According to DFT-r2SCAN, Fe impurity at the Σ5 (210)[001] symmetric tilt grain boundary in face-centered cubic Cu (Cu substitutional site, 2.6 Å off the boundary plane, 1 solute/0.86 nm²) (remark: this method missed its lab check) has a segregation energy from a substitutional site in bulk Cu (negative if bound) of -0.04 eV.